| Formula | Symmetry | Theory | Result |
|---|---|---|---|
| zirconium manganese silicide ZrMnSi | Pnma | r²SCAN | vF (rms) 2.08 10⁵ m/s; majority-spin plasma frequency squared minus minority-spin plasma frequency squared 0.0 eV² |
| intermetallic Zr3Ga | I-4 | r²SCAN | vF (rms) 1.36 10⁵ m/s |
| sodium nickel arsenide NaNiAs | P4/nmm | r²SCAN | vF (rms) 4.48 10⁵ m/s; middle plasma frequency divided by the lowest 2.3 |
| intermetallic Lu3Y7In6 | P-62m | r²SCAN | vF (rms) 1.48 10⁵ m/s |
| potassium lutetium zinc germanide K2Lu3Zn5Ge5 | P3m1 | r²SCAN | vF (rms) 4.31 10⁵ m/s; middle plasma frequency divided by the lowest 8.0 |
| LiCaPdGe | Pnma | r²SCAN | vF (rms) 4.66 10⁵ m/s; plasma frequency anisotropy ωp,max/ωp,min 3.53 |
| protactinium silicide Pa5Si3 | P6_3/mcm | r²SCAN | vF (rms) 1.94 10⁵ m/s |
| manganese palladium telluride MnPd2Te | Fm-3m | r²SCAN | vF (rms) 4.40 10⁵ m/s; majority-spin plasma frequency squared minus minority-spin plasma frequency squared 0.0 eV² |
| intermetallic SrMgGa | P4/nmm | r²SCAN | vF (rms) 5.48 10⁵ m/s; middle plasma frequency divided by the lowest 2.5 |
| Sn2TaS2 | R-3m | r²SCAN | vF (rms) 7.54 10⁵ m/s; average in-plane plasma frequency (r2SCAN) 6.15 eV |
| scandium zirconium telluride ScZr2Te | I-4 | r²SCAN | vF (rms) 1.59 10⁵ m/s |
| lanthanum tungsten oxide LaW3O9 | P4/mmm | r²SCAN | vF (rms) 5.57 10⁵ m/s |
| intermetallic CsTi4Cu2Bi2 | P4/mmm | r²SCAN | vF (rms) 3.05 10⁵ m/s; middle plasma frequency divided by the lowest 9.7 |
| Heusler LiRh2Si | - | r²SCAN | vF (rms) 9.45 10⁵ m/s |
| NaNb3O4 | P-4m2 | r²SCAN | vF (rms) 2.66 10⁵ m/s |
| intermetallic HfBe12 | I4/mmm | r²SCAN | vF (rms) 7.37 10⁵ m/s; plasma frequency anisotropy ωp,max/ωp,min 1.46 |